Computed values

We ran r²SCAN on the (110) surface of MgHgTe2 (space group I-42d) (6.8 Å film) and found that its E_vac − E_CBM is 3.67 eV.
We ran DFT-LDA on an atomically thin sheet of Y₂GeCl₂ and found that its E_vac − E_CBM is 4.62 eV.
We ran HISS+SOC on the (100) ScZrTaO₆ surface (space group P4₂nm) (4.8 Å film) and found that its E_vac − E_CBM is 3.20 eV.
We ran MS-B86bl on the (101̄0) Sr₂CdO₃ surface (space group P3̄m1) (12.3 Å film) and found that its E_vac − E_CBM is 1.95 eV.
When the (110) Ti₂FeCoSb₂ surface (space group I4̄2d) (4.1 Å film) is calculated with r²SCAN, the E_vac − E_CBM is 3.94 eV.
We ran HSE on the (010) VMoO₅ surface (space group Cm) (3.7 Å film) and found that its E_vac − E_CBM is 4.78 eV.
We ran r²SCAN on a (11-20) film of HgAsP (about 9 Å thick (on the ordered crystal's own axes), with Sb for the outermost P) and found that its E_vac − E_CBM is 4.41 eV.
We ran HSE on S-site Cl (Cl(S)) (next to 2 Hf and 1 Zr) in a sheet of HfZrTiS₆ (5.56% Cl) (remark: doubtful: the k-mesh, or the interpolation on it, may be too coarse) and found that its E_vac − E_CBM is 4.96 eV.
When the (100) surface of UO3 (space group P212121) (10.4 Å film) is calculated with N12, the E_vac − E_CBM is 5.19 eV.
We ran rVV10 on an atomically thin sheet of Sb₆S₄Se₂Te₃ (space group Cm) (2 layers) (remark: doubtful) and found that its E_vac − E_CBM is 4.66 eV.
When the (100) surface of CaMgP (space group I4/mmm) (8.2 Å film) is calculated with r²SCAN, the E_vac − E_CBM is 3.05 eV.
When the (001) Cs₂PuO₂Cl₄ surface (space group C2/m) (11.8 Å film) is calculated with GGA-PBEsol, the E_vac − E_CBM is 5.39 eV.